DFT results

transition-state theory on rev-vdW-DF2//r2SCAN+rVV10 run on a-SiO₂ with a surface OH coverage of 4.1 per nm², reaction C6H6O3P* + H* → PhPO3H2 at a full inhibitor layer of phenylphosphonic acid (bound by PhPO3H2 + OH* → PC6H6O3* + H2O; 3.4 per nm²), 1.45 nm² cell (remark: r2SCAN+rVV10 missed its lab check on layers' densities and losses; one patch of a glass that a learned potential made; the loss may only thin the layer; the saddle may be that of another motion; the slab has a lower form) finished: log10 of the net rate per site in s⁻¹ at 150 °C, for this reaction in the absence of competing ones = -17.5, log10 of the net rate per site in s⁻¹ at 250 °C, for this reaction in the absence of competing ones = -10.1, log10 of the net rate per site in s⁻¹ at 350 °C, for this reaction in the absence of competing ones = -5.2, log10 of the net rate per site in s⁻¹ at 450 °C, for this reaction in the absence of competing ones = -1.7
transition-state theory on optB88-vdW//r2SCAN+rVV10 run on bare TiN(100), reaction Ru(tmm)(CO)3 → Ru(tmm)(CO)2* + CO* (Ru(tmm)(CO)3 = tricarbonyl(trimethylenemethane)ruthenium) at a full inhibitor layer of benzaldehyde (bound by benzaldehyde → benzaldehyde*; 2.2 per nm²), less one molecule per cell,, 1.78 nm² cell, gas at 10 Pa (remark: not checked against measurements; a higher saddle may lie on the way; from a constrained structure, not a true saddle; the product can fall back, so it assumes a further step that takes 1 s; with estimated vibrations) finished: log10 of the net rate per site in s⁻¹ at 150 °C, for this reaction in the absence of competing ones = -4.0, log10 of the net rate per site in s⁻¹ at 250 °C, for this reaction in the absence of competing ones = -5.9, log10 of the net rate per site in s⁻¹ at 350 °C, for this reaction in the absence of competing ones = -7.1
transition-state theory on optB88-vdW//r2SCAN+rVV10 run on a-HfO₂ with a surface OH coverage of 6.7 per nm², reaction CHO2* + H2O → HCOOH + OH* at a full inhibitor layer of HCOOH (bound by HCOOH + OH* → CHO2* + H2O; 6.7 per nm²), 1.19 nm² cell, gas at 10 Pa (remark: r2SCAN+rVV10 missed its lab check on layers' densities and losses; a higher saddle may lie on the way; an unconfirmed saddle; one patch of a glass that a learned potential made; the loss may only thin the layer; with estimated vibrations) finished: log10 of the net rate per site in s⁻¹ at 150 °C, for this reaction in the absence of competing ones = -4.9, log10 of the net rate per site in s⁻¹ at 250 °C, for this reaction in the absence of competing ones = -3.4, log10 of the net rate per site in s⁻¹ at 350 °C, for this reaction in the absence of competing ones = -2.3, log10 of the net rate per site in s⁻¹ at 450 °C, for this reaction in the absence of competing ones = -1.5
transition-state theory on optB88-vdW//r2SCAN+rVV10 run on clean Cu(111) surface, reaction [C2H4S2]H* + Ru(EtCp)2 → [C2H4S2]Ru(EtCp)* + EtCpH (Ru(EtCp)2 = bis(ethylcyclopentadienyl)ruthenium) at a full inhibitor layer of 1,2-ethanedithiol (bound by ethanedithiol → C2H5S2* + ½ H2; 6.1 per nm²), 1.48 nm² cell, gas at 10 Pa (remark: not checked against measurements; with estimated vibrations) finished: log10 of the net rate per site in s⁻¹ at 150 °C, for this reaction in the absence of competing ones = -7.9, log10 of the net rate per site in s⁻¹ at 250 °C, for this reaction in the absence of competing ones = -6.5, log10 of the net rate per site in s⁻¹ at 350 °C, for this reaction in the absence of competing ones = -5.5
transition-state theory on rev-vdW-DF2//r2SCAN+rVV10 run on clean W(110) surface, reaction [C5H4N]* + Ru(tmm)(CO)3 → [C5H4N]Ru(tmm)(CO)2* + CO (Ru(tmm)(CO)3 = tricarbonyl(trimethylenemethane)ruthenium) at a full inhibitor layer of pyridine (bound by pyridine → C5H4N* + ½ H2; 4.7 per nm²), less one molecule per cell,, 1.48 nm² cell, gas at 10 Pa (remark: not checked against measurements; a structure isn't fully relaxed; an upper limit; from a constrained structure, not a true saddle; the final products' energy is unknown; the true top may be higher; with estimated vibrations) finished: log10 of the net rate per site in s⁻¹ at 150 °C, for this reaction in the absence of competing ones = -9.3, log10 of the net rate per site in s⁻¹ at 250 °C, for this reaction in the absence of competing ones = -8.2, log10 of the net rate per site in s⁻¹ at 350 °C, for this reaction in the absence of competing ones = -7.4
transition-state theory on optB88-vdW//r2SCAN+rVV10 run on NH₂/NH-terminated amorphous Si₃N₄ (4.3 NH₂/nm², 4.3 NH/nm²), reaction Mo(CO)6 → MoC6O6(NH2)* (in which the surface's Si-N bond parts, with what it took from the surface in brackets) at a full inhibitor layer of octylphosphonic acid (bound by OctPO3H2 + NH2* → PC8H18O3* + NH3; 4.3 per nm²), less one molecule per cell,, 1.16 nm² cell, gas at 10 Pa (remark: not checked against measurements; from a constrained structure, not a true saddle; its edge-sharing tetrahedra may be unusually reactive; one patch of a glass that a learned potential made; the final products' energy is unknown; the reference layer relaxed to a lower form; the slab has a lower form; with estimated vibrations) finished: log10 of the net rate per site in s⁻¹ at 150 °C, for this reaction in the absence of competing ones = -47.3, log10 of the net rate per site in s⁻¹ at 250 °C, for this reaction in the absence of competing ones = -38.3, log10 of the net rate per site in s⁻¹ at 350 °C, for this reaction in the absence of competing ones = -32.2
transition-state theory on HSE06-D3(BJ)//r2SCAN+rVV10 run on GaN(0001) with 3/4 ML OH and 1/4 ML H₂O on the top-layer Ga atoms, reaction O-H* + Ru(tmm)(CO)3 → O-Ru(CO)3(tmm·H)* (Ru(tmm)(CO)3 = tricarbonyl(trimethylenemethane)ruthenium), 1.05 nm² cell, gas at 10 Pa (remark: r2SCAN+rVV10 missed its lab check on sticking probabilities; includes a surface proton's move; other bonds change too; the polar slab has an unscreened field; the product can fall back, so it assumes a further step that takes 1 s; the slab has a lower form; with estimated vibrations) finished: log10 of the net rate per site in s⁻¹ at 150 °C, for this reaction in the absence of competing ones = -15.3, log10 of the net rate per site in s⁻¹ at 250 °C, for this reaction in the absence of competing ones = -15.1, log10 of the net rate per site in s⁻¹ at 350 °C, for this reaction in the absence of competing ones = -14.9, log10 of the net rate per site in s⁻¹ at 450 °C, for this reaction in the absence of competing ones = -14.8
transition-state theory on rev-vdW-DF2//r2SCAN+rVV10 run on Si(100)-(2×1), with one H on each dimer atom, carrying the product of Si-H* + Ru(tmm)(CO)3 → Si-Ru(CO)3(tmm·H)*, reaction Ru(CO)3(tmm·H)* + H2 → Ru(CO)2(tmm·H)(H2)* + CO, 1.18 nm² cell, gas at 10 Pa (remark: not checked against measurements; from a constrained structure, not a true saddle; the precursor's own reaction is doubtful; with estimated vibrations) finished: log10 of the net rate per site in s⁻¹ at 150 °C, for this reaction in the absence of competing ones = -13.1, log10 of the net rate per site in s⁻¹ at 250 °C, for this reaction in the absence of competing ones = -9.9, log10 of the net rate per site in s⁻¹ at 350 °C, for this reaction in the absence of competing ones = -7.8, log10 of the net rate per site in s⁻¹ at 450 °C, for this reaction in the absence of competing ones = -6.2
transition-state theory on rev-vdW-DF2//r2SCAN+rVV10 run on model of the native oxide film on cobalt, wurtzite CoO(0001) with bridging OH at a surface density of 5.7 nm⁻², reaction O-H* + Ru(tmm)(CO)3 → O-Ru(CO)3(tmm·H)* (Ru(tmm)(CO)3 = tricarbonyl(trimethylenemethane)ruthenium) at a full inhibitor layer of butanethiol (bound by BuSH + OH* → C4H9S* + H2O; 5.7 per nm²), less one molecule per cell,, 1.40 nm² cell, gas at 10 Pa (remark: not checked against measurements; a higher saddle may lie on the way; from a constrained structure, not a true saddle; other bonds change too; this method nearly closes the oxide's gap; with estimated vibrations) finished: log10 of the net rate per site in s⁻¹ at 150 °C, for this reaction in the absence of competing ones = -36.0, log10 of the net rate per site in s⁻¹ at 250 °C, for this reaction in the absence of competing ones = -29.3, log10 of the net rate per site in s⁻¹ at 350 °C, for this reaction in the absence of competing ones = -25.1
transition-state theory on r2SCAN+rVV10 run on clean Ru(0001) surface, reaction CH3O3S* + H2O → MeSO3H + OH* at a full inhibitor layer of methanesulfonic acid (bound by MeSO3H → CH3SO3* + ½ H2; 5.7 per nm²), 1.57 nm² cell, gas at 10 Pa (remark: this method missed its lab check on layers' densities and losses; the loss may only thin the layer; the reference surface relaxed to a lower form; the top comes before the co-reactant splits) finished: log10 of the net rate per site in s⁻¹ at 150 °C, for this reaction in the absence of competing ones = -22.2, log10 of the net rate per site in s⁻¹ at 250 °C, for this reaction in the absence of competing ones = -17.9, log10 of the net rate per site in s⁻¹ at 350 °C, for this reaction in the absence of competing ones = -14.9, log10 of the net rate per site in s⁻¹ at 450 °C, for this reaction in the absence of competing ones = -12.8
transition-state theory on rev-vdW-DF2//r2SCAN+rVV10 run on clean Rh(111) surface, reaction [C6H6N]* + Ru(tmm)(CO)3 → [C6H6N]Ru(tmm)(CO)2* + CO (Ru(tmm)(CO)3 = tricarbonyl(trimethylenemethane)ruthenium) at a full inhibitor layer of aniline (bound by aniline → C6H6N* + ½ H2; 3.0 per nm²), less one molecule per cell,, 0.99 nm² cell, gas at 10 Pa (remark: not checked against measurements; from a constrained structure, not a true saddle; its electronic state is in doubt; r2SCAN+rVV10's magnetism here may be an artefact; the product can fall back, so it assumes a further step that takes 1 s; with estimated vibrations) finished: log10 of the net rate per site in s⁻¹ at 150 °C, for this reaction in the absence of competing ones = 0.5, log10 of the net rate per site in s⁻¹ at 250 °C, for this reaction in the absence of competing ones = -0.9, log10 of the net rate per site in s⁻¹ at 350 °C, for this reaction in the absence of competing ones = -2.3
transition-state theory on optB88-vdW//r2SCAN+rVV10 run on clean Mo(110) surface, reaction Ta(NtBu)(NMe2)3 → C10H26N4Ta* + H* (by C-H scission; Ta(NtBu)(NMe2)3 = (tert-butylimido)tris(dimethylamido)tantalum) at a full inhibitor layer of butanethiol (bound by BuSH → C4H9S* + ½ H2; 5.9 per nm²), 1.54 nm² cell, gas at 10 Pa (remark: not checked against measurements; from a constrained structure, not a true saddle; the final products' energy is unknown; the inhibitors move aside, over an unknown barrier; with estimated vibrations) finished: log10 of the net rate per site in s⁻¹ at 150 °C, for this reaction in the absence of competing ones = -76.1, log10 of the net rate per site in s⁻¹ at 250 °C, for this reaction in the absence of competing ones = -62.8, log10 of the net rate per site in s⁻¹ at 350 °C, for this reaction in the absence of competing ones = -53.7
transition-state theory on rev-vdW-DF2//r2SCAN+rVV10 run on amorphous TiO₂ with 4.1 OH per nm², functionalized through O-H* + Ru(cymene)(chd) → O-Ru(cymene)(chd·H)*, chd = cyclohexadiene, reaction Ru(cymene)(chd·H)* + H2 → Ru(chd·H)(H2)* + cymene (with the co-reactant's H-H bond parted), 1.46 nm² cell, gas at 10 Pa (remark: not checked against measurements; a lower path may exist; an approximate top, which may be no true saddle; one patch of a glass that a learned potential made; with estimated vibrations) finished: log10 of the net rate per site in s⁻¹ at 150 °C, for this reaction in the absence of competing ones = -16.9, log10 of the net rate per site in s⁻¹ at 250 °C, for this reaction in the absence of competing ones = -13.0, log10 of the net rate per site in s⁻¹ at 350 °C, for this reaction in the absence of competing ones = -10.4, log10 of the net rate per site in s⁻¹ at 450 °C, for this reaction in the absence of competing ones = -8.5
transition-state theory on r2SCAN+rVV10 run on a-Al₂O₃ with a surface OH coverage of 7.2 per nm², reaction [C8H17O3P]H* + MoO2Cl2 → [C8H17O3P]MoO2Cl* + HCl at a full inhibitor layer of octylphosphonic acid (bound by OctPO3H2 → OctPO3H2*; 4.5 per nm²), less one molecule per cell,, 1.11 nm² cell, gas at 10 Pa (remark: not checked against measurements; a chelated product may be lower; from a constrained structure, not a true saddle; one patch of a glass that a learned potential made; the products lie above the transition state; the reference layer relaxed to a lower form; the slab has a lower form; with estimated vibrations) finished: log10 of the net rate per site in s⁻¹ at 250 °C, for this reaction in the absence of competing ones = 1.0, log10 of the net rate per site in s⁻¹ at 400 °C, for this reaction in the absence of competing ones = 1.2, log10 of the net rate per site in s⁻¹ at 550 °C, for this reaction in the absence of competing ones = 1.2